1. NiBBi (space group P21/m): r²SCAN+rVV10 net magnetization 0.00 μB per atom
2. half-Heusler LaPdBi: r2SCAN net magnetization 0.00 μB per atom
3. Tl3LuCd4Zn6Mn2Sc2S18 (space group P-3m1): r2SCAN net magnetization 0.00 μB per atom
4. W4Zn3 (space group P321): r2SCAN net magnetization 0.00 μB per atom
5. ScHfCr3As5 (space group R3m): r2SCAN (remark: the magnetic order is undecided) net magnetization 0.32 μB per atom
6. AuIrO4 (space group R-3): r2SCAN net magnetization 0.18 μB per atom
7. W7Ge3 (space group P4/mmm): r2SCAN net magnetization 0.00 μB per atom
8. Rb5ZnGeBr3 (space group P-62m): r2SCAN net magnetization 0.00 μB per atom
9. Zn3Ti2N4 (space group Pmc21): r2SCAN net magnetization 0.00 μB per atom
10. Cr2Cu5Ga3 (space group Pmm2): r2SCAN net magnetization 0.00 μB per atom
11. Nb7WMn4Ge2 (space group Pmm2): r2SCAN net magnetization 0.00 μB per atom
12. Zr2Ge3 (space group I-4m2): r2SCAN net magnetization 0.00 μB per atom
13. Lu2NiO5 (space group Cmcm): r²SCAN+U net magnetization 0.00 μB per atom
14. FeGa3O6 (space group P-6m2): PBE0 net magnetization 0.00 μB per atom
15. Ba3IrO5 (space group Pnnm): r2SCAN net magnetization 0.11 μB per atom
16. SrZn3O4 (space group P21): r2SCAN net magnetization 0.00 μB per atom
17. HfGeF8 (space group C2/c): r²SCAN+rVV10 net magnetization 0.00 μB per atom
18. Nb5Tc3O23 (space group R3): r2SCAN net magnetization 0.00 μB per atom
19. InTe2 (space group Cmce): r²SCAN+rVV10 net magnetization 0.00 μB per atom
20. TiCr2GeC2 (space group P63/mmc): r2SCAN net magnetization 0.69 μB per atom
21. orthorhombic perovskite CaTiO3: r2SCAN net magnetization 0.00 μB per atom
22. MgSc3GeN5 (space group P-1): r2SCAN net magnetization 0.00 μB per atom
23. SiTeO5 (space group C2/c): r²SCAN+rVV10 net magnetization 0.00 μB per atom
24. Sc2Ge2N4Se (space group Amm2): r²SCAN+rVV10 net magnetization 0.00 μB per atom